Simulation summary

When tetragonal TiVZn6 (P4/mmm) is calculated with PET-MAD-S 1.6 (machine-learned potential), the enthalpy of formation is -0.17 eV atom⁻¹. We ran r²SCAN on InAlSb2 (P-4m2) (+2.4% uniaxial strain along [001], other dimensions held) and found that its lowest Γ-point phonon frequency excluding acoustic modes (imaginary reported as negative) is 55.97 cm-1.